Simulation summary

## bare Co(0001) surface, surface Co atom (bonded to 9 Co, and to Cl of the adsorbate; level with the adsorbate-free surface's top heavy atom; one of 6 alike) beside reacted MoOCl4 (split into Cl2MoO (on Co) and 2 × Cl (on Co)), θ = 1.19 nm⁻²
PBEsol ΔSCF on r2SCAN+rVV10 geometries results
remark: its lab check passed, but had no case like this; other products may be lower; about the mean of a spin-split line
Co 2p3/2 core-level shift with respect to the substrate line: -0.21 eV

## reaction Ti(N(CH3)2)4* → Ti(CH3NCH2)(N(CH3)2)3* + H* on Al-terminated γ-TiAl(110)
rev-vdW-DF2 results
remark: DFT didn't follow the whole path
stretched C-H bond length in the TS geometry (bond breaking): 1.57 Å
imaginary frequency of the transition state (magnitude, rigid slab): 1104 1/cm
net QTAIM charge on the adsorbate in the transition state: -1.37 e
zero-point energy correction to the forward activation energy: -0.21 eV

## Zn/Si co-substituted wurtzite GaN with cation-site fractions of 16.7% Zn and 16.7% Si, fully relaxed Ga32Zn8Si8N48 supercell, one special quasi-random structure
r2SCAN meta-GGA results
remark: not checked against measurements
lattice constant a: 3.155 Å
lattice constant c: 5.138 Å

## amorphous multicomponent oxide with In, Ga and Zn cations in a mole ratio of 10:1:1, In atom (with a share of the trapped electrons; neighbours O at 2.05, 2.10, 2.16 and 2.28 Å; nearest metal In at 2.77 Å; 5.5 Å from the defect) at interstitial H (charge -1; as a hydroxyl; nearest metals In at 2.5 Å, In at 2.6 Å, In at 2.8 Å, In at 2.8 Å and Zn at 3.4 Å)
HSE06 on r2SCAN geometries results
remark: such values missed their lab check, which had only other elements; a learned potential made the glass; it may ionize in a larger cell; metals trap two of the electrons, and in HSE06 such forms are almost never as stable as charge +1
¹¹⁵In quadrupole coupling C_Q (eQV_zz/h): -156 MHz
η (EFG): 0.28

## exchange reaction HF + [TeOF(OH)4]⁻ ⇌ H2O + [TeOF2(OH)3]⁻ in aq. solution
DLPNO-CCSD(T)/CBS//B3LYP-D4 plus ωB97M-V/SMD solvation with no outer waters results
remark: not checked against measurements, and ωB97M-V/SMD's mean absolute error on binding constants is 8.1 log units
log10 equilibrium constant (25 °C): 4.1

## clean RuAl(110) surface, I atom (bonded to Ti, and to Ru of the surface) of intact adsorbed TiI4, θ = 1.00 nm⁻²
r2SCAN on r2SCAN+rVV10 geometries results
remark: partly dissociated, with a bond stretched by over 18%; at best metastable, as a reacted form is lower
Bader atomic charge q(I) in the electronic ground state: -0.44 e
Bader charge on I in the core-hole state, including the charge of the hole: -0.02 e
change in adsorbate Bader electron population from the ground state to the core-hole state (overestimates electron transfer): 0.76

## tetragonal rutile tin dioxide, Mg_Sn center, charge -2, atom: Sn with 6 O at 2.01 to 2.11 Å, 3.1 Å from the defect
r2SCAN meta-GGA results
ground-state q_Bader(Sn): 2.56 e
change in Sn Bader charge relative to the perfect crystal: -0.02 e

## cubic Y2O3 (space group Ia-3), interstitial O next to interstitial O, in its lowest form at each charge
r2SCAN meta-GGA results
remark: the pair may not be bound; not checked against measurements
ΔV_rel (q = +2, E_F = E_V): 18.4 Å³
relaxation volume (charge state +2, electron reservoir at the CBM): 27.1 Å³

## amorphous multicomponent oxide with In, Ga and Zn cations in a mole ratio of 2:1:2, O atom (bonded to 1 Ga and 2 Zn; to 1 Ga and 3 Zn without the defect; 2.83 Å from the defect) at an O vacancy holding two H (charge 0; as two H on metals; the missing O was bonded to 1 In, 1 Ga and 2 Zn; nearest metals Zn at 2.0 Å, Zn at 2.0 Å, Ga at 2.5 Å, In at 2.8 Å and Zn at 3.1 Å)
r2SCAN meta-GGA results
remark: such values missed their lab check; a learned potential made the glass; includes a lasting rearrangement of the glass; the sign means little, as η is near 1
¹⁷O quadrupole coupling constant (C_Q): -4.86 MHz
η (EFG): 0.96

## gaseous SiClBrI2, name: bromochlorodiiodosilane
ωB97M-V//ωB97X-D3(BJ) results
ionization energy without geometry relaxation: 9.70 eV

## wurtzite AlN (space group P63mc), Be on Al's site next to a vacancy of Al, net spin 1 μB at charge +1 and 0 μB at charge 0, in a metastable form at charge 0
r2SCAN meta-GGA results
remark: the same atoms are lower as another defect; such values missed their lab check
0 K emission peak width (FWHM) for capture of a CBM electron by the +1 charge state: 0.51 eV

## the gas-phase dissociative ionization e⁻ + YH(NHMe)2 → YH(NHMe)⁺ + NHMe + 2 e⁻
CCSD(T)//ωB97X-D3(BJ) results
remark: not checked against measurements
thermochemical onset at 0 K: 9.66 eV

## Pt vacancy in freestanding monolayer 1T-PtSe2
rev-vdW-DF2 results
ground-state charge for electron chemical potential at midgap: 0.00 e

## GaN (wurtzite), Y content 4.17% of cation sites, single-domain, fully relaxed Ga46Y2N48 supercell, one special quasi-random structure
r2SCAN+rVV10 results
remark: not checked against measurements
e33: 0.92 C m⁻²
e31: -0.47 C m⁻²
e15: -0.33 C m⁻²
effective piezoelectric stress coefficient e31,f of a clamped film: -0.73 C m⁻²

## neutral Li atom interacting with a neutral Cr atom in vacuum, lowest-energy electronic solution found
scalar-relativistic r2SCAN results
HOMO eigenvalue at an interatomic distance of 2.2 Å: -3.51 eV

## substitutional As on the S site in freestanding 2H-MoS2 monolayer
rev-vdW-DF2 results
remark: such values missed their lab check
(1+/0) CTL above the VBM: -0.26 eV
(1+/0) CTL below the CBM: 1.99 eV
(+1/0) transition level referenced to vacuum: -6.42 eV
(0/1-) CTL above the VBM: 0.53 eV
(0/1-) CTL below the CBM: 1.20 eV
(0/-1) transition level referenced to vacuum: -5.63 eV

## rhodium (Rh) (space group Fm-3m, #225), unsupported nanowire of diameter 0.8 nm with its axis along [111], made, periodic cell containing 24 atoms
RPBE on rescaled r2SCAN geometries results
density of states at the Fermi level: 1.72 states/(eV atom)

## Mo_n (n = 2) on a fluorinated α-Al2O3(0001) slab with 15.3 bridging F per nm², lowest-energy isomer identified, without surface reaction
rev-vdW-DF2 results
remark: the same calculation in r2SCAN+rVV10 missed its lab check
average adatom–adatom binding energy per atom of the cluster, isolated-adatom reference (positive = attractive): 2.20 eV
E_detach (one atom to an isolated adatom): 4.41 eV
excess energy per atom relative to the bulk metal: 4.41 eV
cluster binding energy per atom with respect to atoms in vacuum (> 0 if bound): 2.35 eV

## Rh2Si (space group Pnma, #62), Si_i center
r2SCAN meta-GGA results
remark: this method missed its lab check on diffusion in compounds
migration energy along a: 0.72 eV
diffusion activation energy Q along the a axis, defect formation plus migration, stoichiometric composition at 300 °C: 4.70 eV
E_m (∥ a) from the lowest metastable minimum on the path: 0.52 eV
migration energy E_m (∥ b): 0.38 eV
total diffusion barrier along the b axis including defect formation, at stoichiometry and 300 °C: 4.36 eV
migration energy along the c axis: 1.06 eV

## pristine Ru(0001), reaction Ru(EtCp)2 → C14H17Ru* + H* (by C-H scission; Ru(EtCp)2 = bis(ethylcyclopentadienyl)ruthenium) at a full inhibitor layer of acetic acid (bound by AcOH → C2H3O2* + ½ H2; 7.6 per nm²), less one molecule per cell,, 1.57 nm² surface unit cell
r2SCAN+rVV10 results
Bader net atomic charge of the reacting Ru at the saddle point: 0.09 e
Bader net atomic charge of the reacting C at the saddle point: -0.12 e
Bader net atomic charge of the reacting H at the saddle point: 0.03 e

## sodium thallide (NaTl) (space group Cmcm, #63), crystal structure from r²SCAN, lattice constants ordered c < b < a
r2SCAN meta-GGA results
ballistic conductance per unit area across the (111) plane: 0.470 ×10¹⁵ S/m²

## the reaction Hf(NH)Cl3* → Hf(HCl)NCl2* on Hf/N-terminated HfN(100)
rev-vdW-DF2 results
remark: this method missed its lab check; the program warned about an electronic state; probably too high; no saddle, and the path may rise further
top of the proposed energy profile, referenced to the adsorbed reactant: 3.15 eV

## interstitial H near the interface of SiO2 with the polar 4H-SiC faces, (0001) and (000-1), 2.4 Å into the 4H-SiC from interface 2, the C face, (000-1), of 4H-SiC against SiO2, bonded to 1 C + 1 Si at charge +1, bonded to 1 C at charge -1, Fermi level at the VBM of 4H-SiC, against H2 molecules
HISS results
remark: one site in one model; not checked against measurements
ΔE_f, charge state +1: -0.15 eV
ΔE_f, charge state 0: 0.38 eV
ΔE_f, charge state -1: 2.88 eV

## the reaction MoO2(acac)* → MoO2* + acac* on Mo(111), acac: acetylacetonate
RPBE//rev-vdW-DF2 results
remark: this method puts whole depositions too far uphill
reaction energy for separately adsorbed reactants and products: -0.68 eV